Within DD-PBE0 on HSE06 geometries, the Mg_Al–Zr_Al center in wurtzite aluminum nitride (charge +1, spin 1/2, about Cs symmetry, nucleus: Al with 4 N at 1.87 to 1.91 Å, 1.91 Å from the atom with the most spin, mean of 2 alike) is found to have a ²⁷Al quadrupolar coupling constant of 5.96 MHz and an atomic spin population (Voronoi partitioning) of -0.004 electrons.